Simulation summary

ZnP₂O₆ (zinc metaphosphate) (Cc, no. 9) was studied in r²SCAN, where its bulk modulus divided by modulus of rigidity equals 2.02, its longitudinal acoustic velocity equals 4.31 km/s, its shear wave velocity equals 2.36 km/s, its mean sound velocity vm equals 2.63 km/s, its Debye temperature TD equals 331 K and its minimum lattice thermal conductivity equals 0.90 W/mK.